1. La2C2N4ClF (Pm, No. 6): DFT-r2SCAN mean distance from F to its 14 nearest neighbours 3.157 Å, mean distance from Cl to its 14 nearest neighbours 3.128 Å